| compound | space group | method | result |
|---|---|---|---|
| Cs4 Na1 Ni3 O8 | Amm2, #38 | r²SCAN | volumetric mass density 3.91 g/cm³; E_coh 3.74 eV/atom |
| Li1 Nb1 Ni2 Sb2 | I-42d, #122 | r²SCAN | volumetric mass density 7.36 g/cm³; decomposition energy ΔE_d (compound minus competing phases) -89 meV/atom; E_coh 4.26 eV/atom |
| Cu3ZnSb2 | P-4m2 | r²SCAN | volumetric mass density 8.19 g/cm³; decomposition energy ΔE_d (compound minus competing phases) 130 meV/atom; E_coh 2.96 eV/atom; DOS(E_F) 0.28 per eV per atom |
| Na1 O6 Os1 Rb2 | Imm2, #44 | r²SCAN | volumetric mass density 5.18 g/cm³; decomposition energy ΔE_d (compound minus competing phases) 44 meV/atom; E_coh 4.19 eV/atom |